Within LDA, D022 niobium trialuminide in No. 139 (remark: doubtful: it includes the strain energy of another functional's geometry) is found to have a formation energy from the elements of -0.43 eV atom⁻¹.